Calculations on an ordered monolayer of the thiol C7H8S (R-SH → RS* + H*, R = benzyl, H* on a surface anion) on bare TiO₂(110) in the rutile structure (grafting density 3.49 molecules/nm², 2 per simulation cell) with BEEF-vdW on rev-vdW-DF2 geometries (remark: this kind of calculation missed its lab check; sensitive to the slab's thickness; such changes were mostly too negative; protons moved, so the layer isn't quite the equation's product) yield a coating-induced work function change Δφ from the vacuum level shift under flat-band conditions of -1.15 eV.
With optB88-vdW on rev-vdW-DF2 geometries, we obtain for an ordered monolayer of the aminosilane C14H16F17NSi (O-H* + R-SiMe2(NMe2) → O-SiMe2R* + HNMe2, R = 1H,1H,2H,2H-perfluorodecyl) on hydroxylated α-Al₂O₃(11̄02) surface, 4.1 terminal OH groups and 4.1 bridging OH groups per nm² (grafting density 2.05 molecules/nm², 1 per simulation cell) (remark: this kind of calculation missed its lab check; such changes were mostly too negative) a coating-induced work function change Δφ from the vacuum level shift under flat-band conditions of 0.51 eV.
With optB88-vdW on rev-vdW-DF2 geometries, we obtain for an ordered monolayer of the sulfonic acid C10H5F17O3S (R-SO3H → RSO3* + ½ H2, R = 1H,1H,2H,2H-perfluorodecyl) on unmodified ruthenium (0001) (grafting density 2.27 molecules/nm², 1 per simulation cell) (remark: this kind of calculation missed its lab check; such changes were mostly too negative; noisy by about 0.05 eV) a work function difference (coated minus uncoated) of -0.79 eV.
Calculations on an ordered monolayer of the carboxylic acid C13H23F3O2 (R-COOH → RCOO* + H*, R = 12,12,12-trifluorododecyl, H* on a surface anion) on (1̄11) face of bare monoclinic ZrO₂ (grafting density 2.25 molecules/nm², 1 per simulation cell) with BEEF-vdW on rev-vdW-DF2 geometries (remark: this kind of calculation missed its lab check; such changes were mostly too negative) yield a coating-induced work function change Δφ from the vacuum level shift under flat-band conditions of -0.81 eV.